First-principles data

Formula  Space group  System  Method  Surface energy γ [J/m^2]
tetragonal ordered Cd0.5Zn0.5O(110) surface  P4/mmm, tetragonal  6.8 Å thick film  PBEsol  0.5